Computed values

Task: estimate the HSE06 hybrid DFT result for a (001)-oriented surface of Mg2NF (I4_1/amd) (7.5 Å film).
Answer: ionization potential (IP) 4.61 eV